compound & symmetry & case & method & remark & result \\
\hline
VN & P$\bar{6}$m2 & Os dissolved, chemical potentials bounded by the elemental phases or spontaneous vacancy formation, competing compounds not considered & r2SCAN & this method missed its lab check; this route is in doubt & equilibrium E$_a$ for N-vacancy-assisted diffusion from the ground-state site, V-rich 7.65 eV; equilibrium activation energy Q for diffusion via N vacancies in the N-rich limit, measured from its lowest-energy site 15.78 eV \\
NbN & P$\bar{6}$m2 & Sn dissolved, chemical potentials bounded by the elemental phases or spontaneous vacancy formation, competing compounds not considered & optB86b-vdW on r2SCAN geometries & the same calculation in r2SCAN missed its lab check; this route is in doubt & Nb-rich equilibrium activation enthalpy of diffusion via V_N, with its most stable site as the zero of energy 8.55 eV; equilibrium activation energy Q for diffusion via N vacancies in the N-rich limit, measured from its lowest-energy site 16.56 eV \\